Calculated properties

r2SCAN meta-GGA gives ScSiSm (space group I4/mmm) a density of 5.20 g cm⁻³, an energy relative to the most stable decomposition products of -29 meV/atom and a N(E_F) of 0.52 per eV per atom.
r2SCAN meta-GGA gives Hf₃Te₄ (space group P6₃/m) a density of 8.48 g cm⁻³, an energy relative to the most stable decomposition products of 13 meV/atom, a cohesive energy of 4.90 eV/atom and a N(E_F) of 0.32 per eV per atom.
r2SCAN+rVV10 gives Cd₂CuGaSe₄ (space group I-42m) a density of 5.64 g cm⁻³, an energy relative to the most stable decomposition products of 21 meV/atom and a cohesive energy of 3.19 eV/atom.
r2SCAN meta-GGA gives In₂Mg₆N (space group P4/mmm) a density of 3.79 g cm⁻³, an energy relative to the most stable decomposition products of 37 meV/atom, a cohesive energy of 2.52 eV/atom and a N(E_F) of 0.29 per eV per atom.